Computed values

LAK gives Al$_{2}$ZnGeO$_{6}$ (No. 187) (at a pressure of 3 GPa) an electronic DOS in a window of about ±0.2 eV centered on the Fermi energy of 0.071 states/eV per atom. r2SCAN predicts that V$_{2}$TiCsO$_{7}$ (No. 13) has a net magnetization of 0.09 μ_B/atom. PBEsol predicts that MoWO$_{6}$ (No. 25) ((001) biaxial strain, ε = -4.5%) has an average in-plane stress (tensile positive) of -15.94 GPa. HSEsol gives AgBaAs (No. 194) ((10-10) biaxial strain, ε = -1.5%) a calculated band-gap energy of 0.59 eV.